Crystal, Symmetry, Functional, Formation energy [eV/atom]
triclinic CaCm(PO4)2, P-1, r2SCAN, -2.88
hexagonal LiMgCd6, P-6m2, r2SCAN, -0.13
monoclinic Tl2NiNp3O12, C2/m, r2SCAN, -2.26
orthorhombic MnAu3Ga, Cmcm, r2SCAN, -0.21
Na2BiInCl6, R3, r2SCAN+rVV10, -1.53
monoclinic Y2CF, P2/m, r2SCAN, -1.79
trigonal Hf4Al2CN, P-3m1, r2SCAN, -0.97
tetragonal Li2PdH4, I4/mmm, r2SCAN, -0.34
Cs3CeBi2Se6, C2/m, r2SCAN+rVV10, -1.29
monoclinic Rb3Bi2NpTe6, C2/m, r2SCAN+rVV10, -0.96
cubic Y12Fe6Ga, Im-3, r2SCAN, 0.01
orthorhombic CaCu2AgAl2, Cmmm, r2SCAN, -0.29
tetragonal LiTa2Ru3, P4/mmm, r2SCAN, -0.35
Ca2AgGa7, P-4m2, r2SCAN, -0.41
triclinic TlNpH2F8, P-1, r2SCAN+rVV10, -2.69
La4Mg3Al, R-3m, r2SCAN, -0.19